hexagonal Lu3O in P63/mcm / r2SCAN+SOC / mean density of states in a window of roughly ±0.2 eV centred on EF 0.852 states/eV per atom
monoclinic NbMn2Te6 in C2/m / r2SCAN+rVV10 / mean density of states in a window of roughly ±0.2 eV centred on EF 0.587 states/eV per atom / spin polarization P close to the Fermi level 5.33 % / maximum atom-resolved spin moment 3.347 μB